DFT results

In<sub>3</sub>Rh<sub>2</sub>Y<sub>3</sub> (space group #189) / DFT-r2SCAN / avg. Bader vol. (Y): 15.7 Å3 / avg. Bader vol. (Rh): 25.7 Å3 / avg. Bader vol. (In): 27.9 Å3
Ni4ZnSi (space group C2/m) / DFT-r2SCAN / avg. Bader vol. (Ni): 11.2 Å3 / avg. Bader vol. (Zn): 10.9 Å3 / avg. Bader vol. (Si): 9.9 Å3
C24H30Cl2N2O6 (space group P-1) / r2SCAN+rVV10 / avg. Bader vol. (C): 8.7 Å3 / avg. Bader vol. (H): 5.6 Å3 / avg. Bader vol. (O): 17.2 Å3 / avg. Bader vol. (N): 16.6 Å3 / avg. Bader vol. (Cl): 31.5 Å3
PaPdBa<sub>2</sub>O<sub>6</sub> (space group #123) / DFT-r2SCAN / avg. Bader vol. (Ba): 23.3 Å3 / avg. Bader vol. (Pd): 12.2 Å3 / avg. Bader vol. (Pa): 15.1 Å3 / avg. Bader vol. (O): 13.6 Å3